Simulation summary

- RbLi2F3 (I4/mmm), (100) surface, 7.7 Å film: DFT (r2SCAN) surface energy per unit area 0.48 J m⁻²
- Ni4Pd (I4/mmm, no. 139), (110)-oriented surface, slab thickness = 9.0 Å: PET-OMat-S (machine-learned potential) surface energy per unit area 2.02 J m⁻²
- CGaV2 (R3m, no. 160), (11-20)-oriented surface, slab thickness = 5.8 Å: DFT (r2SCAN) (remark: doubtful: it includes the strain energy of another functional's geometry) surface energy per unit area 2.69 J m⁻²
- Zn2SeTe (Cm), (010) surface, 6.2 Å film: DFT-PBEsol surface energy per unit area 0.37 J m⁻²
- NpS (Fm-3m), (001) surface, 8.1 Å film: PBEsol+SOC surface energy per unit area 1.08 J m⁻²
- Au3PdSn6 (P3m1, no. 156), (11-20)-oriented surface, slab thickness = 9.0 Å: PET-OMat-S (machine-learned potential) surface energy per unit area 0.48 J m⁻²
- TaNiSi (R-3m), (10-11) surface, 6.6 Å film: DFT-PBEsol surface energy per unit area 2.44 J m⁻²
- GaMg2Ru (P6_3/mmc, no. 194), (10-10)-oriented surface, slab thickness = 7.5 Å: DFT-PBEsol surface energy per unit area 1.60 J m⁻²
- SrMgPd2 (R-3m), (10-10) surface, 7.8 Å film: BEEF-vdW (remark: doubtful: it includes the strain energy of another functional's geometry) surface energy per unit area 0.88 J m⁻²
- IrLa6Sn2 (P-62m, no. 189), (10-10)-oriented surface, slab thickness = 22.0 Å: DFT (r2SCAN) surface energy per unit area 0.77 J m⁻²
- MnCuGa (P63/mmc), (10-10) surface, 10.6 Å film: BEEF-vdW (remark: doubtful: it includes the strain energy of another functional's geometry) surface energy per unit area 1.48 J m⁻²
- Mo4V (R-3m, no. 166), (0001)-oriented surface, slab thickness = 4.5 Å: mBEEF (remark: doubtful: it includes the strain energy of another functional's geometry) surface energy per unit area 3.08 J m⁻²
- Fe5Mn2 (P-1, no. 2), (010)-oriented surface, slab thickness = 10.6 Å: MEAM (force field) surface energy per unit area 2.21 J m⁻²
- BiMg8 (I4/mmm, no. 139), (100)-oriented surface, slab thickness = 9.7 Å: DFT (LDA) (remark: doubtful: it includes the strain energy of another functional's geometry) surface energy per unit area 0.76 J m⁻²
- Co3SiTa2 (P6_3/mmc, no. 194), (10-10)-oriented surface, slab thickness = 12.5 Å: DFT-PBEsol surface energy per unit area 3.33 J m⁻²
- MgO2 (Pa-3, no. 205), (110)-oriented surface, slab thickness = 6.8 Å: PET-MAD-S 1.6 (machine-learned potential) surface energy per unit area 2.01 J m⁻²
- D024 TiPt3 (P63/mmc), (0001) surface, 4.5 Å film: PET-OMat-S (machine-learned potential) surface energy per unit area 1.55 J m⁻²
- Ca2NF (Fd-3m), (001) surface, 9.9 Å film: DFT (r2SCAN) surface energy per unit area 0.69 J m⁻²
- NiAs-type MgSe (P63/mmc), (11-20) surface, 11.5 Å film: BEEF-vdW surface energy per unit area 0.60 J m⁻²
- Sc4ZrZn (P4/mmm), (110) surface, 4.5 Å film: hybrid DFT (HSE06) (remark: doubtful: it includes the strain energy of another functional's geometry) surface energy per unit area 1.17 J m⁻²
- ILi (Fm-3m, no. 225), (110)-oriented surface, slab thickness = 4.2 Å: r2SCAN+rVV10 surface energy per unit area 0.23 J m⁻²
- AlLaMgY (F-43m, no. 216), (110)-oriented surface, slab thickness = 10.6 Å: hybrid DFT (HSE06) (remark: doubtful: it includes the strain energy of another functional's geometry) surface energy per unit area 1.03 J m⁻²
- CrZrCN (R3m), (11-20) surface, 9.4 Å film: DFT (r2SCAN) (remark: not the ground state; doubtful: it includes the strain energy of another functional's geometry) surface energy per unit area 3.20 J m⁻²
- Cu4Pd4Pt (I4/mmm, no. 139), (100)-oriented surface, slab thickness = 8.0 Å: PET-OMat-S (machine-learned potential) surface energy per unit area 1.53 J m⁻²
- AgAu2Cu2Pd2 (C2/m, no. 12), (001)-oriented surface, slab thickness = 17.7 Å: PET-OMat-S (machine-learned potential) surface energy per unit area 1.24 J m⁻²
- NbAu2 (P6/mmm), (11-20) surface, 9.2 Å film: PET-OMat-S (machine-learned potential) surface energy per unit area 1.62 J m⁻²
- Cs4O4Rh (I4/m, no. 87), (100)-oriented surface, slab thickness = 8.6 Å: DFT (r2SCAN) (remark: not the ground state) surface energy per unit area 0.38 J m⁻²
- AgPt2 (P-3m1, no. 164), (0001)-oriented surface, slab thickness = 14.0 Å: MACE-MPA-0 (machine-learned potential) surface energy per unit area 0.98 J m⁻²
- Cu5Rh (Cmmm, no. 65), (100)-oriented surface, slab thickness = 3.7 Å: r2SCAN+SOC (remark: doubtful: it includes the strain energy of another functional's geometry) surface energy per unit area 1.89 J m⁻²
- Hf2N3V (P-3m1, no. 164), (10-10)-oriented surface, slab thickness = 8.1 Å: optB88-vdW (remark: doubtful: it includes the strain energy of another functional's geometry) surface energy per unit area 2.84 J m⁻²
- BiLa2N (P4/nmm, no. 129), (100)-oriented surface, slab thickness = 9.5 Å: BLYP (remark: doubtful: it includes the strain energy of another functional's geometry) surface energy per unit area 0.61 J m⁻²
- AuCa3Pd2 (P4/mmm, no. 123), (110)-oriented surface, slab thickness = 7.4 Å: r2SCAN+SOC (remark: doubtful: it includes the strain energy of another functional's geometry) surface energy per unit area 0.77 J m⁻²